When Cu2Pt3La (P6/mmm) is calculated with r²SCAN, the occupation n_3d per Cu atom is 9.7 and the occupied Cu 3d band centre relative to E_F is -2.89 eV.
We ran r2SCAN+U+rVV10 on Mn3KRb2Br9 (R-3m) and found that its occupation n_4p per Rb atom is 6.0, its mean energy of the filled rubidium 4p states measured from the valence band edge is -9.84 eV, its occupation n_3p per K atom is 6.0, its mean energy of the filled potassium 3p states measured from the valence band edge is -13.04 eV, its occupation n_3d per Mn atom is 5.2 and its mean energy of the filled manganese 3d states measured from the valence band edge is -3.19 eV.
We ran r2SCAN+rVV10 on NiGeS3 (Amm2) and found that its occupation n_3d per Ni atom is 8.7, its mean energy of the filled nickel 3d states measured from the valence band edge is -1.27 eV, its occupation n_4s per Ge atom is 1.2, its mean energy of the filled germanium 4s states measured from the valence band edge is -10.56 eV, its occupation n_4p per Ge atom is 2.2 and its occupation n_3p per S atom is 4.5.
When Sc4Sb3As (Cmmm) is calculated with r²SCAN, the occupation n_4s per As atom is 1.6, the occupied As 4s band centre relative to E_F is -10.87 eV, the occupation n_4p per As atom is 4.1 and the occupied As 4p band centre relative to E_F is -2.76 eV.
When In2ZnPd9 (P4/mmm) is calculated with r²SCAN, the occupation n_4d per Pd atom is 9.4, the occupied Pd 4d band centre relative to E_F is -2.54 eV, the occupation n_3d per Zn atom is 10, the occupied Zn 3d band centre relative to E_F is -6.92 eV, the occupation n_5s per In atom is 1.1 and the occupied In 5s band centre relative to E_F is -6.06 eV.
When Rh4Cu3YO12 (Im-3) is calculated with r2SCAN+U, the occupation n_2p per O atom is 4.9 and the occupied O 2p band centre relative to E_F is -4.25 eV.
When Zn2Cu4La3 (C2/m) is calculated with r²SCAN, the occupation n_3d per Zn atom is 9.9 and the occupied Zn 3d band centre relative to E_F is -7.47 eV.
When TmCrTeO6 (P-31c) is calculated with r2SCAN+U, the occupation n_5d per Tm atom is 1.1, the mean energy of the filled thulium 5d states measured from the valence band edge is -3.92 eV, the occupation n_3d per Cr atom is 4.1, the mean energy of the filled chromium 3d states measured from the valence band edge is -1.98 eV, the occupation n_5s per Te atom is 0.7 and the mean energy of the filled tellurium 5s states measured from the valence band edge is -10.01 eV.